OH-terminated α-cristobalite SiO2(101) bearing 4.9 single Si–OH groups per square nanometer, C atom (in C9H17N2O3Zr; bonded to H, 2 C and Zr; C-C 1.38 to 1.42 Å, C-Zr 2.53 Å) of the adsorbed product of the step O-Zr(C5H5)(NMe2)2* + O3 → O-Zr(NMe2)2(C5H5O3)* (earlier: ZrCp(NMe2)3 binds at O-H and loses NMe2 as HNMe2), coverage 0.61 per nm²
functional: HSE06 ΔSCF on r2SCAN+rVV10 geometries
remark: its lab check passed, but had no case like this; the product may have lower forms; less sure, as electrons probably drifted into a level that the hole pulls down
core-level C 1s binding energy (from the vacuum level of the adsorbate-free surface, calibrated to one measured line): 291.26 eV